Calculated properties

r2SCAN+rVV10 predicts that a (010) slab of monoclinic GaCuAgBS4 [No. 7] has a surface energy γ of 0.45 J/m2.
r²SCAN predicts that the (01-1) surface of Ag8Ru8O27 [P1] has a surface energy γ of 0.66 J/m2.
r²SCAN predicts that a (21-31) slab of trigonal Hf6ON2 [No. 162] has a surface energy γ of 2.02 J/m2.
r²SCAN gives a (10-1) slab of monoclinic Hf8N [No. 10] a surface energy γ of 2.00 J/m2.
r²SCAN predicts that a (001) slab of orthorhombic Ag5MnSb2 [No. 25] has a surface energy γ of 0.40 J/m2.
r2SCAN+rVV10 predicts that the (001) surface of MgInAlS4 [P4122] has a surface energy γ of 0.70 J/m2.
r²SCAN gives a (110) slab of tetragonal BiAl7Ga8As16 [No. 121] a surface energy γ of 0.58 J/m2.
r²SCAN gives a (103) slab of orthorhombic CoTc3Th2Si4 [No. 72] (non-spin-polarized) a surface energy γ of 1.83 J/m2.
r²SCAN predicts that a (100) slab of monoclinic Na7GdBe8GaO32As7 [No. 5] (remark: perhaps lowered by a distortion) has a surface energy γ of 1.03 J/m2.
r2SCAN+rVV10 predicts that the (10-12) surface of Rb2Na [P63/mmc] has a surface energy γ of 0.10 J/m2.
r²SCAN gives a (101) slab of tetragonal CuPN2 [No. 122] (remark: may be polar) a surface energy γ of 1.77 J/m2.
r²SCAN gives a (10-1) slab of monoclinic zirconium diphosphide [No. 12] a surface energy γ of 0.77 J/m2.
r2SCAN+rVV10 gives a (001) slab of tetragonal Pb2In2LaK [No. 139] a surface energy γ of 0.35 J/m2.
r²SCAN gives a (001) slab of monoclinic GaBe2Si2N5 [No. 4] a surface energy γ of 2.00 J/m2.
r2SCAN+rVV10 gives a (031) slab of triclinic VAl19Te10S20 [No. 1] (remark: may be polar) a surface energy γ of 0.81 J/m2.
r2SCAN+U+rVV10 gives the (110) surface of SnWO4 [P213] a surface energy γ of 0.41 J/m2.
r2SCAN+U+rVV10 gives the (010) surface of VO2(OH) [P21/c] a surface energy γ of 0.52 J/m2.
r2SCAN+rVV10 gives the (111) surface of Fe2VGa [Fm-3m] a surface energy γ of 2.72 J/m2.
r²SCAN predicts that a (210) slab of cubic Sc2HgSe4 [No. 227] has a surface energy γ of 0.61 J/m2.
r2SCAN+U gives the (01-18) surface of AgFe(CO3)(SeO3) [R3] (remark: perhaps lowered by a distortion) a surface energy γ of 0.39 J/m2.
r²SCAN gives a (011) slab of triclinic Sn7CrSr8O24 [No. 2] (remark: may be polar) a surface energy γ of 1.38 J/m2.
r²SCAN gives a (110) slab of tetragonal Al3AgLa [No. 107] a surface energy γ of 1.26 J/m2.
PBEsol gives a (105) slab of tetragonal Ni2SrGe2 [No. 139] (non-spin-polarized) a surface energy γ of 1.08 J/m2.
r²SCAN gives a (11-20) slab of rhombohedral Ru2MnPa [No. 166] a surface energy γ of 1.44 J/m2.